the first TS in the aqueous-phase, H3PO4-promoted hydrolysis of the Si-N bond of silicon nitride modeled as the cluster Si(NHSiH3)2(NH2)-NH2 (3 further explicit waters, etchant at 1 mol/L, associative path; at this point: Si-O forms) was studied in B3LYP-D4/C-PCM, where its Si-N bond distance (bond to the leaving group) equals 1.729 Å, its imaginary frequency magnitude equals 75 1/cm, its forming Si–O bond distance equals 2.247 Å and its entering group–reaction centre–leaving group angle equals 82 °.
Within RPBE//rev-vdW-DF2, SiI* → I* + Si* on the Si-terminated (111) surface of NiSi2 (remark: the saddle is mainly another motion than the bond's breaking) is found to have an energy barrier for the surface reaction from the adsorbed initial state of 0.38 eV.
Within HSE06-D3//r2SCAN+rVV10, AlMe2Cl adsorbed on fluorinated α-Al2O3(0001), with 15.3 bridging F per nm² (coverage 0.73 per nm², intact) (remark: not checked against measurements; counts from the monomer, though the vapour can be largely dimers) is found to have an E_ads (negative for stable adsorption) of -0.52 eV.
Within transition-state theory on ωB97M-V//PBE0-D3(BJ), the gas-phase reaction Sn(NEtMe)2 → Sn(NHMe)(NEtMe) + C2H4 (remark: not checked against measurements) is found to have a base-10 logarithm of the high-pressure limiting rate constant (in s⁻¹) at 200 °C of -16.3, a base-10 logarithm of the high-pressure limiting rate constant (in s⁻¹) at 300 °C of -11.1 and a base-10 logarithm of the high-pressure limiting rate constant (in s⁻¹) at 400 °C of -7.4.
Within a collision-limit estimate on r2SCAN-D4//PBE0-D3(BJ), the gas-phase reaction AlMe2(OH) → AlMe2 + OH (remark: not checked against measurements) is found to have a common logarithm of an upper bound on the high-pressure-limit rate constant in s⁻¹ at 200 °C of -40.7, a common logarithm of an upper bound on the high-pressure-limit rate constant in s⁻¹ at 300 °C of -30.5 and a common logarithm of an upper bound on the high-pressure-limit rate constant in s⁻¹ at 400 °C of -23.4.
single Fe atom on freestanding 1H-WS2 monolayer with one S vacancy in the top S layer was studied in rev-vdW-DF2 on r2SCAN+rVV10 geometries (remark: the same calculation in r2SCAN+rVV10 missed its lab check), where its E_sheet + E_free atom − E_sheet+atom at the most stable site equals 3.67 eV, its transition-state energy for penetration relative to the free atom equals 0.11 eV, its energy change from an adatom on the pristine sheet to the most stable site equals -1.72 eV and its ΔE_TS for passing through the sheet (ref. adatom on pristine sheet) equals 2.06 eV.
Within ωB97M-V//r2SCAN+rVV10, the reaction Zr* + F* + HI(g) → ZrI* + HF(g) at a top Zr atom (originally bonded to already come out onto the surface, 6.4 Å from its site, and has 6 F) on F-covered monoclinic ZrO2(-111), 18.0 F atoms/nm² (in a rebuilt form of the surface, 1.33 nm² cell) (remark: not checked against measurements; the surface has many rebuilt forms, and lower ones may exist; the surface is metastable, as it has a lower form) is found to have a reaction energy of ligand uptake of 0.36 eV.
Within r2SCAN ΔSCF, B on Ga's site next to interstitial H in zinc-blende GaAs (F-43m) (charge -1, atom: As with 1 B at 2.13 Å and 3 Ga at 2.45 to 2.48 Å, 2.1 Å from the defect) (remark: such values missed their lab check; one k-point can split like atoms by about 0.3 eV) is found to have a ΔBE(As 3d) vs. defect-free bulk of -0.15 eV, an initial-state contribution to the As 3d core-level shift relative to the perfect crystal of -0.16 eV and a final-state contribution to the As 3d core-level shift relative to the perfect crystal of 0.01 eV.
the aqueous cleavage of the Zn-O bond of Zn(OH)(H2O)2-OIn(OH)2(H2O) (a cluster model of an oxide of In, Ga, Zn or Sn, such as IGZO or ITO) by H2O2 (keeping its O-O bond) (3 further explicit waters, etchant at 1 mol/L, a path on which the metal first binds the new group) was studied in LC-ωPBE-D3(BJ)/SMD//B3LYP-D4 (remark: this method missed its lab check; the metal has fewer neighbors than in many solids, so may react far more easily than its film; the metal may hold too few waters; ωB97M-V's barriers on metals are below measured ones; forms with a further bridge, which can be much lower, were left out), where its largest free energy barrier at 25 °C measured from the reactants or any preceding minimum equals 36.8 kJ mol⁻¹ and its lg(k/s⁻¹) per bond from Eyring theory at 25 °C and c(etchant) = 1 mol/L equals 6.3.
Within r2SCAN+rVV10, the band of the bend of SiH bonded to three N (mixed with the antisymmetric Si-N stretch of NH bonded to two Si; the higher in wavenumber of 2 such; 3 modes per cell) on β-Si3N4(0001) with 6.0 Si-H and 6.0 NH per nm² (1.5 nm² cell) (remark: such values missed their lab check in r2SCAN+rVV10; less sure, as it couples to atoms that were held) is found to have a harmonic freq. (intensity-weighted avg.) of 933 1/cm and a vibrational wavenumber in the harmonic approximation with hydrogen exchanged for deuterium of 720 1/cm.
wurtzite GaN with 16.7% Gd on the cation sublattice ((0001) film at 0% biaxial strain, one quasi-random Ga40Gd8N48 cell) was studied in r2SCAN+rVV10 (remark: the same calculation in HSE06 missed its lab check; 4f levels left out), where its computed energy band gap (counting any defect levels) equals 2.22 eV.
the splitting of surface-bound SiHCl3 into surface-bound SiCl3 and H on the Ni/Si-terminated (111) face of NiSi already carrying 2.6 adsorbed silicon atoms per square nanometer (1.16 nm² cell) was studied in rev-vdW-DF2, where its transition-state Si–H bond length for the bond being broken equals 1.63 Å, its magnitude of the imaginary vibrational wavenumber at the saddle point, slab kept rigid equals 111 1/cm, its total net Bader charge of the adsorbed species in the TS geometry equals -0.13 e and its change in forward activation energy on including zero-point energy equals -0.05 eV.